1. 2-atom Rh cluster on the bare, p(2×2)-reconstructed Si(100) surface with buckled dimers, lowest-energy configuration found, surface reaction allowed: r2SCAN+rVV10 (remark: an atom lies within the surface; the lowest form lies wholly beneath the top layer; it reacts with the surface, and a lower structure may well be missing) Q_Bader of the cluster -1.55 e